Within PBE, InGaP2 (P3m1) (+4.5% shear strain between [11-20] and [1-100]) is found to have a lowest optical phonon at the zone centre (negative if imaginary) of 76.67 cm⁻¹. wurtzite MgTe was studied in optB88-vdW (remark: without LO-TO splitting), where its highest zone-center phonon frequency equals 260 cm⁻¹. Within PBE, InNaO (P4/mmm) ((110) in-plane biaxial strain of +0.75%) is found to have a volume of 18 Å³ per atom. stannite Cu₂ZnSnSe₄ was studied in PBE, where its lowest optical phonon at the zone centre (negative if imaginary) equals 56.98 cm⁻¹.